First-principles data

SiGe in P-6m2, neutral Ge vacancy (site 2 of 3), 36-atom cell / optB88-vdW (remark: doubtful: the moment doesn't fit the electron count, so bands are partly filled on this k-mesh) / net spin magnetization integrated over the cell 0.749 μB / largest atomic spin magnetic moment 0.134 μB
TiZrGe2O8 in No. 8, neutral missing Ge atom (5-fold site), 36-atom simulation cell / DFT-PBEsol / net spin magnetization integrated over the cell 4 μB / largest atomic spin magnetic moment 0.775 μB
Zn2Ni3O8 in No. 12, S substitutional on O (next to 3 Ni), 6.25% S doping / DFT-r2SCAN / net spin magnetization integrated over the cell 2 μB / largest atomic spin magnetic moment 0.636 μB
AuBa2O2I in No. 166, neutral missing Au atom, 24-atom simulation cell / DFT-r2SCAN / net spin magnetization integrated over the cell 1 μB / largest atomic spin magnetic moment 0.105 μB
CdPbSe2 in No. 160, Sb substitutional on Se (3-fold site), substitution level 1/14 / SCAN+rVV10 / net spin magnetization integrated over the cell 1 μB / largest atomic spin magnetic moment 0.222 μB
MgO2 in No. 205, Pt substitutional on Mg, 6.25% Pt doping / TPSS (remark: doubtful: the cell's symmetry or starting geometry may have kept it from a lower structure) / net spin magnetization integrated over the cell 2 μB / largest atomic spin magnetic moment 1.256 μB
PbFCl-type LaSF, N substitutional on S, substitution level 1/8 / DFT-PBEsol / net spin magnetization integrated over the cell 1 μB / largest atomic spin magnetic moment 0.817 μB
CsFeS2O8 in P-3, N substituting for O (2-fold site), 12.5% N / r2SCAN-L (remark: not the ground state) / net spin magnetization integrated over the cell 4 μB / largest atomic spin magnetic moment 3.301 μB
GaMnVC in No. 164, neutral N interstitial, 32-atom simulation cell / DFT-HSE06 (remark: doubtful) / net spin magnetization integrated over the cell 23.66 μB
NbKO3 in No. 6, La substitutional on Nb, substitution level 1/6 / AM05 / net spin magnetization integrated over the cell 1.996 μB / largest atomic spin magnetic moment 0.700 μB
kesterite-type ZnCu2GeS4, Cd substitutional on Ge, substitution level 1/4 / DFT-PBEsol (remark: doubtful: the moment doesn't fit the electron count, so bands are partly filled on this k-mesh) / net spin magnetization integrated over the cell 0.516 μB / largest atomic spin magnetic moment 0.034 μB
Hf4ZrSSe9 in P3m1, neutral Hf vacancy (site 1 of 4), 45-atom cell / r2SCAN+D3(BJ)-ATM (remark: doubtful: the moment doesn't fit the electron count, so bands are partly filled on this k-mesh) / net spin magnetization integrated over the cell 2.25 μB / largest atomic spin magnetic moment 0.299 μB
3R-MoS2, Rh substitutional on Mo, substitution level 1/16 / r2SCAN+rVV10 / net spin magnetization integrated over the cell 3 μB / largest atomic spin magnetic moment 0.606 μB
Al2Ru in No. 70, Cl substitutional on Ru, substitution level 1/8 / DFT (LDA) (remark: doubtful) / net spin magnetization integrated over the cell 0.000 μB / largest atomic spin magnetic moment 0.000 μB
MgCd5S2Se4 in R3, As substituting for Se (next to 3 Cd and 1 Mg), 1 in 8 / vdW-DF2 (remark: doubtful: the moment doesn't fit the electron count, so bands are partly filled on this k-mesh) / net spin magnetization integrated over the cell 0.779 μB / largest atomic spin magnetic moment 0.193 μB
Cr2MnSe4 in No. 227, neutral O interstitial, 28-atom simulation cell / PBEsol+U / net spin magnetization integrated over the cell 44 μB / largest atomic spin magnetic moment 4.479 μB